formula & symmetry & system & method & remark & result \\
\hline
CoS$_{2}$O$_{7}$ & No. 2 & - & PBEsol & - & atomic volume 13.1 Å^3/atom \\
SrMgSn2Se4 & Cmmm & +3% biaxial strain in the (100) plane, other dimensions held & PBEsol & - & energy relative to the unstrained structure 17.31 meV/atom; mean in-plane stress σ$_{∥}$ (positive = tensile) 3.398 GPa \\
SnPb$_{4}$S$_{2}$Te$_{3}$ & No. 107 & - & r2SCAN & - & atomic volume 31.6 Å^3/atom \\
HfGeS$_{4}$ & No. 88 & - & PBEsol & - & atomic volume 18.8 Å^3/atom \\
HfWB$_{2}$ & No. 38 & - & r2SCAN & doubtful & mean magnitude of the group velocity on the Fermi surface 4.987 10⁵ m/s \\
BaLa2FeS5 & I4/mcm & spins ferromagnetic & PBEsol & - & highest spin moment of any atom 3.013 Bohr magnetons \\
ZnInAsSe & No. 160 & +4.5% equibiaxial strain in (0001) & SevenNet-0 (machine-learned potential) & - & atomic volume 28.3 Å^3/atom \\
Hf$_{3}$ZrS$_{7}$Se & No. 156 & - & PET-OMat-S+D3(BJ) (machine-learned potential) & - & modulus of rigidity (Hill average) 28.52 GPa; aggregate Young's modulus Y (VRH) 69.60 GPa; elastic constant C$_{11}$ 132.9 GPa; elastic constant C$_{12}$ 28.77 GPa; elastic constant C$_{13}$ 10.67 GPa; elastic constant C$_{33}$ 51.47 GPa \\